PBEsol run on Y₃Pt₂Ni (P4/mmm, tetragonal) finished: average volume per atom = 19.9 Å³ per atom
HSEsol run on Sr₂FeAuO₆ (R3̄, rhombohedral) (remark: not the ground state) finished: calculated band-gap energy = 1.30 eV
LDA run on Ta₂NbGe₂ (P4/mbm, tetragonal), (100) slab, film thickness 3.4 Å (remark: doubtful: it includes the strain energy of another functional's geometry) finished: surface energy σ = 2.63 J m-2
PBEsol run on PdAuAgCu (P4mm), (110) surface, 6.1 Å film finished: surface energy σ = 1.49 J m-2